First-principles data

1. zinc-blende BiIn, indium-site lead, sublattice concentration 1/16: DFT (PBEsol) (remark: doubtful) energy of substitution 0.50 eV
2. Si7C in P-43m: DFT (PBE) cell volume per atom 17.6 Å3/atom
3. CuPt-ordered GaAlAs2 in R3m: DFT (PBE) unit-cell parameter a 4.067 Å, length of lattice vector c 19.92 Å
4. NiAs-type NiTe in P63/mmc, Ga substituting for Ni, under +0.5% of biaxial strain in the (0001) plane, 1 in 16: DFT (r2SCAN) energy of substitution 0.84 eV